DFT results

When substitutional Cr on the Mo site next to S vacancy in freestanding 2H-MoS<sub>2</sub> monolayer is calculated with rev-vdW-DF2 (remark: its spin or shape changed in this method; a lower bound, as the guest's own compounds aren't counted; not checked against measurements), the E<sub>form</sub> of the neutral defect, Mo-rich, Cr reference: bcc bulk is 2.17 eV and the E<sub>form</sub> of the neutral defect, S-rich, Cr reference: bcc bulk is 0.83 eV.

We ran DFT-HSE06 on the O_Se defect in freestanding single-layer 2H-WSe<sub>2</sub> at +4% biaxial strain (remark: a lower bound, as the guest's own compounds aren't counted; not checked against measurements) and found that its formation energy at q = 0 under tungsten-rich conditions with O<sub>2</sub> gas as the oxygen source is -1.62 eV and its formation energy at q = 0 under selenium-rich conditions with O<sub>2</sub> gas as the oxygen source is -0.72 eV.

When OH_Se in free-standing monolayer 1T-HfSe<sub>2</sub> is calculated with DFT-HSE06 (remark: depends on the cell's size; a lower bound, as the guest's own compounds aren't counted; not checked against measurements), the E<sub>f</sub> (q = 0), Hf-rich, μ_O from O<sub>2</sub> gas and μ_H from H<sub>2</sub> gas is -3.85 eV and the E<sub>f</sub> (q = 0), Se-rich, μ_O from O<sub>2</sub> gas and μ_H from H<sub>2</sub> gas is -1.53 eV.

We ran r2SCAN+rVV10 on one O adatom on the S-terminated face of free-standing Janus MoSSe monolayer (2H phase) (remark: not checked against measurements) and found that its E<sub>f</sub>(q = 0), O<sub>2</sub> gas reference is -0.57 eV.

When Pd on Pt's site in free-standing monolayer 1T-PtS2 is calculated with rev-vdW-DF2 (remark: a lower bound, as the guest's own compounds aren't counted; not checked against measurements), the formation energy of the neutral defect under Pt-rich conditions, with μ_Pd referenced to fcc Pd is 0.52 eV and the formation energy of the neutral defect under S-rich conditions, with μ_Pd referenced to fcc Pd is -0.47 eV.

We ran DFT-HSE06 on the W_S defect in freestanding single-layer 2H-WS<sub>2</sub> at +2% biaxial strain (remark: not checked against measurements) and found that its E^f[X⁰] with bcc W and α-S as reference states is 6.88 eV, its ΔE<sub>f</sub>, neutral charge state, W-rich conditions is 5.53 eV and its ΔE<sub>f</sub>, neutral charge state, S-rich conditions is 9.59 eV.

We ran rev-vdW-DF2 on P_Se in free-standing puckered monolayer SnSe (remark: depends on the cell's size; a lower bound, as the guest's own compounds aren't counted; not checked against measurements) and found that its formation energy of the neutral defect under Sn-rich conditions, with P from black P is 0.80 eV and its formation energy of the neutral defect under Se-rich conditions, with P from black P is 1.49 eV.

When an adatom of S on free-standing monolayer GeS (puckered) is calculated with rev-vdW-DF2 (remark: not checked against measurements), the formation energy of the neutral defect relative to α-S is 0.33 eV, the ΔE<sub>f</sub>, neutral charge state, Ge-rich conditions is 0.79 eV and the ΔE<sub>f</sub>, neutral charge state, S-rich conditions is 0.33 eV.

We ran rev-vdW-DF2 on free-standing monolayer 2H-MoTe<sub>2</sub> with O replacing Te next to a vacancy of Te in the opposite Te plane (remark: not checked against measurements) and found that its formation enthalpy of the neutral defect with respect to O<sub>2</sub>(g) and Te(s) is -0.06 eV.

We ran rev-vdW-DF2 on an adatom of S on free-standing monolayer TiS3 (remark: depends on the cell's size; not checked against measurements) and found that its formation energy of the neutral defect relative to α-S is 1.05 eV, its ΔE<sub>f</sub>, neutral charge state, Ti-rich conditions is 2.43 eV and its ΔE<sub>f</sub>, neutral charge state, S-rich conditions is 1.05 eV.

When substitutional point defect O_N in an unsupported h-BN monolayer is calculated with DFT-HSE06 (remark: a lower bound, as the guest's own compounds aren't counted; not checked against measurements), the formation energy at q = 0 under boron-rich conditions with O<sub>2</sub> gas as the oxygen source is -1.13 eV and the formation energy at q = 0 under nitrogen-rich conditions with O<sub>2</sub> gas as the oxygen source is 1.54 eV.

When an adatom of S on free-standing monolayer PdS2 (pentagonal) is calculated with r2SCAN+rVV10 (remark: not checked against measurements), the formation energy of the neutral defect relative to α-S is 0.74 eV, the ΔE<sub>f</sub>, neutral charge state, S-rich conditions is 0.74 eV and the ΔE<sub>f</sub>, neutral charge state, Pd-rich conditions is 1.06 eV.

We ran DFT-HSE06 on Pt_Se point defect in suspended monolayer 2H-MoSe<sub>2</sub> (remark: a hybrid suits the metal reservoir poorly; not checked against measurements) and found that its formation energy when neutral (from fcc Pt and solid Se) is 2.71 eV.

When Co on Pt's site in free-standing monolayer 1T-PtSe2 is calculated with DFT-HSE06 (remark: a hybrid suits the metal reservoir poorly; not checked against measurements), the formation energy when neutral (from hcp Co and fcc Pt) is 1.07 eV.

We ran DFT-HSE06 on an adatom of Bi on free-standing monolayer PdSe2 (pentagonal) (remark: a hybrid suits the metal reservoir poorly; not checked against measurements) and found that its neutral defect formation energy relative to bulk Bi is 1.10 eV.

We ran DFT-HSE06 on O adatom on free-standing monolayer GaS (remark: the same atoms are lower as another defect; not checked against measurements) and found that its E<sub>f</sub>(q = 0), O<sub>2</sub> gas reference is -0.06 eV.

We ran r2SCAN+rVV10 on CO on P's site in free-standing monolayer phosphorene (remark: not checked against measurements) and found that its formation energy when neutral (from graphite, O2 gas and black P) is -0.60 eV and its formation energy when neutral (with P from the monolayer itself and the rest from the elements) is -0.51 eV.

We ran r2SCAN+rVV10 on V_In point defect in a suspended InSe monolayer (remark: not checked against measurements) and found that its neutral defect formation energy relative to bulk In is 2.84 eV, its ΔE<sub>f</sub>, neutral charge state, In-rich conditions is 2.84 eV and its ΔE<sub>f</sub>, neutral charge state, Se-rich conditions is 1.64 eV.

When Al_Sn point defect in suspended monolayer 1T-SnSe<sub>2</sub> is calculated with r2SCAN+rVV10 (remark: a carrier spreads over the cell; not checked against measurements), the formation energy when neutral (from fcc Al and α-Sn) is -0.18 eV.

When an adatom of Ti on the S face on free-standing monolayer WSSe (Janus 2H) is calculated with DFT-HSE06 (remark: not checked against measurements), the E<sub>f</sub>^0 referenced to hcp titanium is 2.10 eV.